formula	symmetry	method	largest atomic spin magnetic moment [μ_B]
LaIrSbO₆	P312	r²SCAN	0.539